DFT results

Compound  Space group  System  Theory  Remark  Result  expt.
RuAu4  R-3m  ε_biax = -0.75% in the (0001) plane  PBE  -  density of states N(E) averaged over approximately EF ± 0.2 eV 0.683 states/eV per atom; spin polarization around the Fermi energy 5.34 %; highest spin moment of any atom 0.878 μB; mean in-plane stress (negative in compression) -1.872 GPa  -
alpha-tin  Fd-3m  -  r2SCAN  -  density of states N(E) averaged over approximately EF ± 0.2 eV 0.029 states/eV per atom; Hill-averaged shear modulus GH 25.31 GPa; Young's modulus E in the Hill approximation 63.58 GPa; elastic tensor component C11 67.40 GPa; elastic tensor component C12 31.53 GPa; elastic tensor component C44 31.88 GPa  C11 69 GPa (gray tin, 300 K), C12 29.3 GPa (gray tin, 300 K), C44 36.2 GPa (semiconducting form); Sn (I41/amd): shear modulus 18.4 GPa (cast), Young's modulus 45 GPa (approximate)
PdAu3Ag  P3m1  in the PdAu3In lattice  r2SCAN  -  density of states N(E) averaged over approximately EF ± 0.2 eV 0.310 states/eV per atom  -
Ag3Cu3Sn2  Amm2  +2% (010) biaxial strain, out-of-plane dimension fixed  PBE  -  density of states N(E) averaged over approximately EF ± 0.2 eV 0.305 states/eV per atom; mean in-plane stress (negative in compression) 3.297 GPa  -
SnMoSSe3  P3m1  -  LDA  -  density of states N(E) averaged over approximately EF ± 0.2 eV 0.231 states/eV per atom  -
HfTiSe4  Cmmm  +3% uniaxial strain along [100]  LDA  -  density of states N(E) averaged over approximately EF ± 0.2 eV 0.155 states/eV per atom; ΔE vs. the undeformed cell 9.879 meV/atom; σ_uniaxial (tensile > 0) 4.492 GPa  -
Ni2Cu3Al3  P4mm  at 10 GPa  r2SCAN  -  density of states N(E) averaged over approximately EF ± 0.2 eV 0.355 states/eV per atom  -
SiC  Imm2  -  PBE  doubtful  density of states N(E) averaged over approximately EF ± 0.2 eV 0.232 states/eV per atom  -
MnFe3  P4/mmm  -  AM05  -  density of states N(E) averaged over approximately EF ± 0.2 eV 1.069 states/eV per atom; avg. Fermi velocity vF 2.419 10⁵ m/s; spin polarization around the Fermi energy 41.56 %; highest spin moment of any atom 2.285 μB  -
Cd2Mg2S3Te  Pmmm  at 4 GPa  AM05  -  density of states N(E) averaged over approximately EF ± 0.2 eV 0.078 states/eV per atom  -
PtCu3Sn4  P2/m  -  PW91  -  density of states N(E) averaged over approximately EF ± 0.2 eV 0.360 states/eV per atom  -
westerveldite (iron arsenide)  -  ε_biax = +2.4% in the (010) plane  PBE  doubtful  density of states N(E) averaged over approximately EF ± 0.2 eV 0.233 states/eV per atom; ΔE vs. the undeformed cell 11.92 meV/atom  -
PtNiSi  I-4m2  -  WC  -  density of states N(E) averaged over approximately EF ± 0.2 eV 0.500 states/eV per atom; avg. Fermi velocity vF 5.729 10⁵ m/s  -
Fe5Co4Pd  P4/mmm  -  LDA  -  density of states N(E) averaged over approximately EF ± 0.2 eV 0.839 states/eV per atom; spin polarization around the Fermi energy -60.61 %; highest spin moment of any atom 2.693 μB  -
VNbAl6  C2/m  at 8 GPa  PBE  doubtful  density of states N(E) averaged over approximately EF ± 0.2 eV 0.153 states/eV per atom  -
ordered ReS1.5Se0.5  Pm  -  SCAN  -  density of states N(E) averaged over approximately EF ± 0.2 eV 0.259 states/eV per atom  -